When O2 adsorbed on bare monoclinic HfO2(001) (coverage 0.95 per nm², intact) is calculated with r2SCAN+rVV10 (remark: the surface is metastable, as it has a lower form), the shortest bond from adsorbate O to surface Hf is 2.15 angstrom, the shortest bond from adsorbate O to surface O is 1.46 angstrom and the maximum adsorption-induced O–O bond length change is 0.225 angstrom.